Simulation summary

three-layer WSe$_{2}$/MoSe$_{2}$/WSe$_{2}$ vdW heterostack with stacking order AbA-BcB-AbA, sites lettered from the bottom, anions in capitals, strained to a common lattice by optB86b-vdW (remark: not checked against measurements) => interlayer spacing between layers 1 and 2 from the bottom (nearest atomic planes) 3.179 Å, interlayer spacing between layers 2 and 3 from the bottom (nearest atomic planes) 3.179 Å
5-layer stack of MoS2 in AbA BcB CbC BcB CbC stacking, sites lettered from the bottom, anions in capitals by optB86b-vdW (remark: not checked against measurements) => interlayer spacing between layers 1 and 2 from the bottom (nearest atomic planes) 3.047 Å, interlayer spacing between layers 2 and 3 from the bottom (nearest atomic planes) 3.057 Å, interlayer spacing between layers 3 and 4 from the bottom (nearest atomic planes) 3.058 Å, interlayer spacing between layers 4 and 5 from the bottom (nearest atomic planes) 3.058 Å
3-layer stack of BN in Ab Bc Ab stacking, sites lettered from the bottom, anions in capitals by rev-vdW-DF2 (remark: not checked against measurements) => interlayer spacing between layers 1 and 2 from the bottom (nearest atomic planes) 3.273 Å, interlayer spacing between layers 2 and 3 from the bottom (nearest atomic planes) 3.273 Å
5-layer stack of WSe2 in AbA CaC AbA BaB AbA stacking, sites lettered from the bottom, anions in capitals by r2SCAN+rVV10 => interlayer spacing between layers 1 and 2 from the bottom (nearest atomic planes) 3.280 Å, interlayer spacing between layers 2 and 3 from the bottom (nearest atomic planes) 3.272 Å, interlayer spacing between layers 3 and 4 from the bottom (nearest atomic planes) 3.259 Å, interlayer spacing between layers 4 and 5 from the bottom (nearest atomic planes) 3.266 Å